Q: What does rev-vdW-DF2 give for SnCl₄ adsorbed on the clean Mo(110) surface (coverage 0.89 per nm², reacted: split into Sn (on Mo) and 4 × Cl (on Mo), 4 Sn-Cl bonds opened)?
A: The shortest bond from adsorbate Sn to surface Mo is 2.75 Å.